1. ordered AlAs0.25P0.25Sb0.5 (space group Pm, no. 6): rSCAN (remark: doubtful: it includes the strain energy of another functional's geometry) formation energy referenced to the R3m phases of Al2AsSb and Al2PSb 1.426 meV/atom
2. Al6As2PSb3 (space group Cm): DFT (PBE) (remark: doubtful: it includes the strain energy of another functional's geometry) formation energy referenced to the R3m phases of Al2AsSb and Al2PSb -0.458 meV/atom